First-principles data

| Compound | Space group | System | Theory | Result |
|---|---|---|---|---|
| ZrNb3Fe4P4 | Pm, No. 6 | - | DFT-PBEsol | DOS within ~0.4 eV of EF 0.574 states/eV per atom; G_Hill 144.9 GPa; polycrystalline Young's modulus (Hill) 365.9 GPa; Γ-point frequency of the computational cell's topmost phonon branch 442.4 cm⁻¹; mixing enthalpy with respect to Pnma ZrFeP and Pnma NbFeP 1.565 meV atom⁻¹; νH 0.262 |
| MgHgZnCdS4 | Pm | - | DFT (r2SCAN) | atomic volume 23 Å3/atom |
| Au8Cu3 | C2/m, No. 12 | neutral Au vacancy defect (site 4 of 4), 33-atom simulation cell | vdW-DF3-opt1 | DOS within ~0.4 eV of EF 0.303 states/eV per atom |
| LaPd9In2 | P4/mmm, No. 123 | neutral Pd vacancy defect (site 1 of 4), 24-atom simulation cell | SG4 | DOS within ~0.4 eV of EF 0.693 states/eV per atom |